DFT results

## MnCrS₂Br₂, 2D form
GGA-PBEsol results
mean NN distance: 2.405 angstrom
out-of-plane distance between the outermost atoms: 5.551 angstrom
a: 3.461 angstrom
cell length b: 4.757 angstrom
⟨dNN⟩ (Mn site, 6-fold coordination): 2.419 angstrom

## BaSrFeBiO₆ (space group F-43m), at p = 6 GPa
GGA-PBEsol results
remark: not the ground state
a: 8.067 angstrom
crystal density: 7.410 g/cm³
mean NN distance: 2.084 angstrom
minimum distance from Sr to its nearest neighbors: 2.857 angstrom
distance from strontium to the furthest atom in its first coordination sphere: 2.857 angstrom
relative volume variation: -4.042 %

## HfFe6Ge6 (space group P6/mmm), spins ferromagnetic
GGA-PBEsol results
magnetic moment: 0.6 μB/atom

## KAlTi₂O₆ (space group Amm2)
MACE-MPA-0 (machine-learned potential) results
GH: 34.43 GPa
E_Hill: 89.77 GPa
Poisson's ratio (Hill): 0.304
longitudinal sound velocity vl (polycrystalline): 6.917 km s⁻¹
shear sound speed (polycrystalline): 3.673 km s⁻¹
Debye temperature derived from elastic moduli: 477.4 K

## Ge2Si (space group C2/m), +0.5% biaxial strain in the (001) plane
GFN1-xTB (tight binding) results
wavenumber of the lowest-lying optical phonon at the Brillouin zone centre (negative if imaginary): 71.69 cm^-1

## ordered W₀.₅Mo₀.₅O₃ (space group Pm)
rev-vdW-DF2 results
V/N: 13 Å³ per atom

## Al₈BC₅ (space group R-3m), +0.8% strain applied along the [0001] axis
PET-OMat-S (machine-learned potential) results
V/N: 12 Å³ per atom

## In (space group I41/amd)
GGA-PBE results
DOS near EF (about ±0.2 eV): 0.566 states/eV per atom
mean Fermi velocity ⟨vF⟩: 12.47 10⁵ m/s